1. gaseous ZrF4(NH3), name: amminetetrafluorozirconium: binary-encounter-Bethe (BEB) theory on Hartree-Fock orbitals with an ωB97M-V threshold (remark: not checked against measurements; Hartree-Fock's electronic state may differ from DFT's) total electron-impact ionization cross section at 15 eV 0.110 Å², total electron-impact ionization cross section at 20 eV 1.09 Å², total electron-impact ionization cross section at 30 eV 4.09 Å², total electron-impact ionization cross section at 50 eV 7.36 Å², total electron-impact ionization cross section at 70 eV 8.84 Å², total electron-impact ionization cross section at 100 eV 9.56 Å²
2. gaseous SnFCl3, name: trichlorofluorotin: binary-encounter-Bethe (BEB) theory on Hartree-Fock orbitals with an ωB97M-V threshold (remark: not checked against measurements) total electron-impact ionization cross section at 15 eV 0.700 Å², total electron-impact ionization cross section at 20 eV 3.52 Å², total electron-impact ionization cross section at 30 eV 7.68 Å², total electron-impact ionization cross section at 50 eV 11.3 Å², total electron-impact ionization cross section at 70 eV 12.1 Å², total electron-impact ionization cross section at 100 eV 11.9 Å²